Formula & Space group & System & Theory & Result \\
\hline
Sc4Se3STe2 & C2 & -1% biaxial strain in the (010) plane & PET-MAD-S 1.6+D3(BJ) (machine-learned potential) & elastic strain energy 2.080 meV atom⁻¹; direction-averaged in-plane stress σ$_{ip}$ (positive for tension) -1.296 GPa \\
Ta$_{4}$SiCN$_{2}$ & Pmm2, #25 & - & r2SCAN & computed energy band gap 0.00 eV \\
Al$_{4}$N$_{3}$As & R$\bar{3}$m, #166 & - & r2SCAN+rVV10 & E$_{f}$ -0.85 eV per atom \\
InAl2SbAs2 & Cm & - & PET-OMat-S (machine-learned potential) & bulk elastic modulus 54 GPa \\